Simulation summary

| Compound | Symmetry | Theory | Wavelength of the dip in reflectivity [nm] | Reflectance at the local minimum of the reflection spectrum [%] |
|---|---|---|---|---|
| HfV₅Mo₆ | Immm, orthorhombic | r2SCAN meta-GGA | 440 | 55 |
| Ba₂MgPd₃Sb₄ | P4̄m2, tetragonal | r2SCAN+rVV10 | 520 | 29 |
| Ba₂ScPt₄Ga₃ | P4̄m2, tetragonal | r2SCAN meta-GGA | 410 | 35 |
| BaAg6P2 | P4/mmm | r2SCAN meta-GGA | 400 | 38 |
| Y₈As₃Te₄Se | R3̄m, rhombohedral | r2SCAN+rVV10 | 650 | 19 |
| Y₃IrSi₃ | C2/m, monoclinic | r2SCAN meta-GGA | 630 | 39 |
| Ca4PtAu3 | Pmm2 | r2SCAN meta-GGA | 650 | 42 |
| La₃IrC₄ | C2/m, monoclinic | r2SCAN meta-GGA | 520 | 33 |
| Ru5Ga4Ge | P4/mmm | r2SCAN meta-GGA | 620 | 28 |
| Sc4MgNi5 | P4/mmm | r2SCAN meta-GGA | 510 | 36 |
| Tl₂AgCuSe₄ | I4̄, tetragonal | r2SCAN+rVV10 | 420 | 22 |
| Sc₃Mg₂Pd₃ | P6₃/mcm, hexagonal | r2SCAN meta-GGA | 410 | 40 |
| Hf₁₂In₃Al | P4/mmm, tetragonal | r2SCAN meta-GGA | 720 | 58 |
| Y₆GeSe₅ | C2/m, monoclinic | r2SCAN meta-GGA | 630 | 10 |
| BaMgAg₂Ga | Imm2, orthorhombic | r2SCAN meta-GGA | 430 | 54 |
| SrLa2Ni | R3m | r2SCAN meta-GGA | 460 | 46 |